Simulation summary

According to GW (G0W0 from PBE), GaScAl2O6 in R3 (-2.25% biaxial strain in the (0001) plane) has a theoretical energy gap of 7.34 eV.